Calculated properties

Ag1 Cr1 Hf1 S4 (space group P2, No. 3)
functional: r2SCAN meta-GGA
hole mass (at 12° from [10−1]): 0.54 m_e
hole mass (at 16° from [101]): 0.61 m_e
hole mass (along b): 4.4 m_e